Within r2SCAN + spin-orbit coupling, MgZn2-type ZrOs₂ (after r2SCAN structural relaxation) is found to have a mean Fermi velocity of 2.36 ×10⁵ m/s.

Within r2SCAN, BaCu (space group P6₃/mmc, no. 194) (after r2SCAN structural relaxation) (remark: without dispersion, so weakly bound layers or chains may lie too far apart) is found to have a mean Fermi velocity of 4.94 ×10⁵ m/s.

Within PBEsol, LaCuPb (space group P6₃/mmc, no. 194) (after r2SCAN structural relaxation) is found to have a mean Fermi velocity of 4.94 ×10⁵ m/s.

Within LAK, CaCu5-type SrPt₅ (after r2SCAN structural relaxation) is found to have a mean Fermi velocity of 6.06 ×10⁵ m/s.

Within LAK, Al3Ir (space group P63/mmc) (r2SCAN structure) is found to have a mean Fermi velocity of 6.65 ×10⁵ m/s.

AlB2-type HfB₂ (space group P6/mmm, no. 191) (after r2SCAN structural relaxation) was studied in r2SCAN, where its mean Fermi velocity equals 10.3 ×10⁵ m/s.

Within HSE06, Sc₃RhC₄ (space group C2/m, no. 12) (structure optimized with r2SCAN, axes chosen so that b > a > c) is found to have a mean Fermi velocity of 4.54 ×10⁵ m/s.

Within HSE06, Sc2Pt3Si2 (space group Pbam) (r2SCAN structure, axes c < a < b) is found to have a mean Fermi velocity of 4.07 ×10⁵ m/s.